First-principles data

Formula	Space group	Case	Functional	Remark	Result
clean Mo(110)	-	O atom (in C5O5W; bonded to C, and to 3 Mo of the surface) of the adsorbed product of the step W(CO)6 → W(CO)5* + CO*, coverage 0.89 per nm²	RPBE ΔSCF on r2SCAN+rVV10 geometries	its lab check passed, but had no case like this; the product may have lower forms	E_B(O 1s) (E_F = 0, calibrated to one experimental line) 531.76 eV
ALD surface step Al(CH3CH(CH2)CH3)Cl2* → AlCl2* + CH3CH(CH2)CH3* on the Al/Sc-terminated Al3Sc(111) slab	-	-	harmonic transition-state theory on r2SCAN+rVV10//rev-vdW-DF2	the same calculation in rev-vdW-DF2 missed its lab check on barriers	lg(k_fwd/s⁻¹) at 200 °C 3.0; lg(k_fwd/s⁻¹) at 300 °C 4.7; lg(k_fwd/s⁻¹) at 400 °C 5.9; log10 of the reverse rate constant in s⁻¹ at 300 °C, per site at unit coverages 6.4; base-10 logarithm of the reactive sticking coefficient at 300 °C 0.0
solid Zr(C5H4tBu)2Cl2	-	molecular crystal, space group P21, 2 formula units per primitive cell, hypothetical packing copied from the Ti analogue	PBE0-D4//rev-vdW-DF2	the same calculation in rev-vdW-DF2 missed its lab check on differences between like compounds	electronic energy change on sublimation (no vibrational terms) 120.3 kJ mol⁻¹; sublimation enthalpy at 298 K, estimated as the static lattice energy magnitude minus 2RT 115.3 kJ mol⁻¹; static sublimation energy (D4 dispersion term only) 118.7 kJ mol⁻¹
reaction Rh(Me-amd)* + H* → Rh* + HMe-amd* on Si-terminated MnP-type RhSi(011) (axes b < a < c)	-	HMe-amd: N,N'-dimethylacetamidine, Me-amd: N,N'-dimethylacetamidinate	RPBE//rev-vdW-DF2	this method puts whole depositions too far uphill	energy change of the surface reaction, each species adsorbed on its own 0.23 eV
TiN(111) capped by 1 ML O in the next-layer N positions, with one in three O bearing H	-	reaction O-H* + Hf(NO3)4 → O-Hf(NO3)3* + HNO3, 0.93 nm² cell	r2SCAN+rVV10	this method missed its lab check on barriers; a lower path may exist; includes a rearrangement of the surface	activation barrier from the adsorbed state 1.24 eV
CCN* dissociation into CN* and C* on Rh(211)	-	-	harmonic transition-state theory on optB88-vdW//rev-vdW-DF2	the same calculation in rev-vdW-DF2 missed its lab check on barriers	lg(k_fwd/s⁻¹) at 200 °C 3.9; lg(k_fwd/s⁻¹) at 300 °C 5.5; lg(k_fwd/s⁻¹) at 400 °C 6.5; log10 of the reverse rate constant in s⁻¹ at 300 °C, per site at unit coverages -3.0
O2 molecule at an interstitial site in amorphous InGaZnO with an In:Ga:Zn ratio of 1:4:1	-	charge -2, as a peroxide ion, with O bonded to Ga at 1.88 Å, Ga at 2.23 Å, and O bonded to Ga at 1.95 Å, In at 2.24 Å	DFT-r2SCAN	a learned potential made the glass	length of the O-O bond 1.463 Å; highest local vibrational mode frequency of the defect (harmonic, frozen host) 931 cm^-1; average partial charge of that oxygen from Bader analysis -0.73 e
tetragonal barium titanate	-	Ge_Ba	DD-RSH-CAM	the perfect host is probably unstable at 0 K; a charge may not be stable	zero-phonon energy for hole capture at a centre of charge +1 2.42 eV; relaxation energy for hole capture in charge state +1 1.43 eV; mean phonon energy E_ph for capture of a hole by the +1 charge state 53 meV; S (Huang–Rhys, lower bound) for h⁺ capture at q = +1 27.2; classical hole capture barrier (q = +1) 0.17 eV; emission peak energy for radiative hole capture in charge state +1 0.99 eV
reduced-density amorphous InGaZnO4 (ρ = 4.75 g cm⁻³)	-	O atom (bonded to 1 In and 2 Ga; 3.86 Å from the defect) at interstitial H (charge +1; as a hydroxyl; nearest metals Ga at 2.5 Å, Ga at 2.5 Å, Zn at 2.6 Å, In at 2.9 Å and In at 3.2 Å)	DFT-r2SCAN	not checked against measurements; a learned potential made the glass; the structure isn't a minimum in HSE06; without the cell's charged background, about 0.2 eV higher per unit of positive charge; with the core hole its sign may differ	ΔE_B(O 1s, initial state) with respect to the pristine-film O average 0.15 eV; O 1s binding energy shift without final-state effects, relative to the same atom in the absence of the defect 0.21 eV
Si2H6/ScSi(010) (Sc/Si-terminated, axis convention c < a < b)	-	-	rev-vdW-DF2	this method missed its lab check on binding energies	harmonic Gibbs free energy of adsorption at 10 Pa and 200 °C -0.60 eV; harmonic Gibbs free energy of adsorption at 10 Pa and 300 °C -0.33 eV; harmonic Gibbs free energy of adsorption at 10 Pa and 400 °C -0.06 eV
GaN in the P63mc structure containing 9.2×10²⁰ oxygen impurities per cubic centimeter on 2.08% of the nitrogen lattice positions	-	periodic array of neutral dopants, at the undoped r2SCAN lattice, no spin-orbit coupling	LAK on r2SCAN geometries	the same calculation in HSE06 missed its lab check	increase in the optical gap ΔE_g,opt (undoped host, rigid bands, equal electron density) 1.290 eV; electron optical mass (pristine host, rigid-band model, same carrier concentration) 0.420 m_0; ħω_p (unscreened, undoped host in the RBA, equal electron density) 1.73 eV
CHOH* → COH* + H* on Co(0001)	-	-	optB88-vdW//rev-vdW-DF2	the same calculation in rev-vdW-DF2 missed its lab check; no saddle was found on the path	barrier along the proposed path, relative to the adsorbed reactant 0.16 eV
gas-phase reaction SiH2Cl2 + HF → SiH2FCl + HCl	-	-	r2SCAN-D4//PBE0-D3(BJ)	not checked against measurements; the barrier from the reactants' complex may be much higher	ΔH‡ (298 K), one step, relative to separated reactants 88.4 kJ mol⁻¹
4H-SiC	P63mc	Si on C's site, 4H polytype, charge +1, spin 1/2, on the quasi-cubic site of C, about C1 symmetry, nucleus: Si with 3 C at 1.85 to 1.88 Å and 1 Si at 2.20 Å, 2.2 Å from the atom with the most spin	DFT-HSE06	the isotropic part lacks core polarization	isotropic HFCC of ²⁹Si 0.53 MHz; axial spin-dipolar term b of the ²⁹Si A-tensor (A∥ = a_iso + 2b) -14.7 MHz
O interstitial in amorphous Ga-Zn-O (Ga:Zn = 2:1)	-	at a site where it rests at charge 0 as a peroxide ion, with O bonded to Ga at 1.85 Å, Ga at 1.97 Å, and O bonded to Zn at 2.03 Å, Ga at 2.13 Å	DFT-r2SCAN	a learned potential made the glass; not checked against measurements, and a related check on crystals missed; one site in one model	charge-state transition level (-2/0) referenced to the VBM 0.39 eV
beta-silicon nitride	-	Sb_Si, charge -1, Sb relaxed off the site, like an interstitial beside a vacancy, no free-carrier scattering, 1e20 defects/cm³, averaged over directions	r2SCAN + T-matrix and Boltzmann transport	this method missed its lab check on dopants that give free carriers; this method makes the pure crystal's conductivity far too high	lattice thermal conductivity at 300 K with defect scattering from the mass difference only 84.5 W m-1 K-1
gas-phase reaction NiCl2(PH3) → NiCl2 + PH3	-	-	a collision-limit estimate on PBE0-D3(BJ)	not checked against measurements; a ground state's spin is unsure	upper bound on log10(k∞/s⁻¹) at 200 °C 6.4; upper bound on log10(k∞/s⁻¹) at 300 °C 8.0; upper bound on log10(k∞/s⁻¹) at 400 °C 9.2
amorphous SiO2 with 4.1 OH per nm²	-	reaction O-H* + HfCl4 → O-HfCl3* + HCl at a full inhibitor layer of butanoic acid (bound by nPrCOOH + OH* → C4H7O2* + H2O; 3.4 per nm²), less one molecule per cell,, 1.45 nm² cell, gas at 10 Pa	transition-state theory on optB88-vdW//r2SCAN+rVV10	not checked against measurements; one patch of a glass that a learned potential made; the separated products may be too high; the slab has a lower form; with estimated vibrations	Arrhenius activation energy for desorption of the gaseous product at 250 °C 0.52 eV; log10 of the desorption rate constant of the gaseous product in s⁻¹ at 250 °C 10.6
elementary step CH3CH* + * → CH3* + CH* on Si-terminated NbSi2(10-12)	-	-	harmonic transition-state theory on RPBE//rev-vdW-DF2	-	lg(k_fwd/s⁻¹) at 200 °C -6.1; lg(k_fwd/s⁻¹) at 300 °C -2.7; lg(k_fwd/s⁻¹) at 400 °C -0.3; log10 of the reverse rate constant in s⁻¹ at 300 °C, per site at unit coverages -6.5
electron-impact dissociative attachment of ZrOCl gas forming ZrCl and O⁻	-	-	ωB97M-V//ωB97X-D3(BJ)	not checked against measurements; unsure, as CCSD(T) disagrees; a ground state's spin is unsure	thermodynamic threshold (T = 0 K) 6.31 eV
Si(001)-2×1 with all other surface sites capped by H	-	band of the umbrella of SiH3 bonded to Si (mixed with the umbrella of SiH3 bonded to Ge; one mode per cell) at the reacting site after the step Si2H6(g) → SiH3* + SiH3* (at neighbouring atoms of two dimers in one row (bare Si and bare Ge)), 2.4 nm² cell	rev-vdW-DF2	not checked against measurements; the product may have lower forms	per-cell infrared absorption intensity for light polarized normal to the surface 180 km/mol
non-crystalline In–Ga–Zn oxide with [In]:[Ga]:[Zn] = 1:1:4	-	H atom (of a hydroxyl; nearest O at 0.970 and 2.24 Å; its O has Ga at 1.94 Å (which has 4 O), Zn at 2.06 Å (4 O), In at 2.57 Å (6 O)) at interstitial H (charge -1; as a hydroxyl; nearest metals Ga at 2.5 Å, Zn at 2.7 Å, In at 2.8 Å, Ga at 3.4 Å and Zn at 3.6 Å)	DFT-r2SCAN	such values missed their lab check, which had only other elements; a learned potential made the glass; metals trap two of the electrons, and in HSE06 such forms are almost never as stable as charge +1; includes a lasting rearrangement of the glass	²H quadrupole coupling constant C_Q 0.286 MHz; electric-field-gradient (EFG) asymmetry η 0.02
Hf0.5Zr0.5O2, polar orthorhombic phase (Pca21)	-	(001) film at -2% biaxial strain, one quasi-random Hf16Zr16O64 cell, uniform polarization reversal through the tetragonal structure	DFT (LDA)	the same calculation in r2SCAN+rVV10 missed its lab check; real films switch at far lower fields	intrinsic coercive field from the maximum slope of the switching path, forward 15.0 MV/cm; E_c (intrinsic, max. path slope, backward) 15.0 MV/cm
non-crystalline In–Ga–Zn oxide with [In]:[Ga]:[Zn] = 2:1:1	-	O atom (bonded to 2 In and 2 Zn; 2.89 Å from the defect) at an O vacancy (charge 0; the missing O was bonded to 3 In and 1 Zn; nearest metals Zn at 1.7 Å, In at 2.1 Å, In at 2.1 Å, In at 2.6 Å and In at 3.5 Å)	LAK on r2SCAN geometries	such values missed their lab check; a learned potential made the glass	¹⁷O quadrupole coupling C_Q (eQV_zz/h) 1.49 MHz
SiH3CH3 adsorbed on Si-terminated IrSi(011) (axes b < a < c) precovered with 3.2 (Cp) per nm²	-	1.57 nm² cell	r2SCAN+rVV10//rev-vdW-DF2	the same calculation in rev-vdW-DF2 missed its lab check on clean surfaces; it may split as it lands; the clean surface's cell may differ in width	change in adsorption energy relative to the clean surface (positive = weaker binding) 0.17 eV
gas-phase reaction Al(CH3CH(CH2)CH3)I2 → Al(CH3CH(CH2)CH3)I + I	-	-	ωB97M-V//PBE0-D3(BJ)	not checked against measurements	ΔH_r(T = 298 K) 337.4 kJ mol⁻¹
CH2CH* → C2H2* + H* on the Si-terminated C54-TiSi2(111) surface	-	-	optB88-vdW//rev-vdW-DF2	not checked against measurements	energy change of the surface reaction, each species adsorbed on its own -0.02 eV
amorphous Al2O3 with 7.2 OH/nm²	-	reaction Ru(tmm)(CO)3 → Ru(tmm)(CO)2* + CO (Ru(tmm)(CO)3 = tricarbonyl(trimethylenemethane)ruthenium) at a full inhibitor layer of bis(dimethylamino)dimethylsilane (bound by SiMe2(NMe2)2 + H* → SiC4H12N* + C2H7N; 1.8 per nm²), less one molecule per cell,, 1.11 nm² cell, gas at 10 Pa	transition-state theory on r2SCAN+rVV10	not checked against measurements; an unconfirmed saddle; one patch of a glass that a learned potential made; the slab has a lower form; with estimated vibrations	Arrhenius E_a of the reaction from the adsorbed state at 250 °C 1.63 eV; log10 of the prefactor of the reaction from the adsorbed state in s⁻¹ at 250 °C 13.4; log10(k/s⁻¹) from the adsorbed state at 250 °C -2.3; decadic logarithm of the reverse reaction rate constant, k in s⁻¹, at 250 °C 5.5; lg of the reactive collision probability at the surface at 250 °C -13.2
rock salt AlN with B on 16.7% of the cation sites	-	stress-free, one quasi-random Al40B8N48 cell	r2SCAN+rVV10	this method missed its lab check	relative energy with respect to the wurtzite phase 401.3 meV per formula unit
amorphous MgSiO3	-	reaction Mg-O + H2O → Mg-OH + H-O of one molecule with one Mg-O bond, at one 2.35 Å bond picked as typical, with the attacked Mg bonded to 6 O, and the leaving O to 1 Si and 3 Mg at angles of 79°, 113° and 126° to the bond	r2SCAN on r2SCAN+rVV10 geometries	the same calculation in r2SCAN+rVV10 missed its lab check on reaction energies; a learned potential made the glass; other bonds change too; the search is unsure in glasses with a metal; the molecule falls apart with no barrier	ΔE_rxn (vs. free molecule + empty glass, negative = favourable) 0.47 eV
amorphous HfO2 with 6.7 OH/nm²	-	reaction C4H9S* + H2O → BuSH + OH* at a full inhibitor layer of butanethiol (bound by BuSH + OH* → C4H9S* + H2O; 3.3 per nm²), 1.19 nm² cell	ωB97M-V//r2SCAN+rVV10	r2SCAN+rVV10 missed its lab check on layers' densities and losses; from a constrained structure, not a true saddle; one patch of a glass that a learned potential made	activation barrier from the adsorbed state 0.93 eV; energy of the transition state with respect to the separated reactants 0.24 eV
unsupported ZnO(110) film (NaCl structure, Fm-3m, 7 cation layers)	-	bare	r2SCAN+rVV10	not checked against measurements; it may have no barrier to the lower form; only metastable	surface energy per unit area (mean of both faces) 2.03 J m-2; energy difference ΔE relative to the bulk P63mc wurtzite polymorph 611.9 meV per cation; ΔE above the lowest-energy configuration found for the same film 7 meV per cation; magnitude of the vacuum potential step across the slab 0.00 eV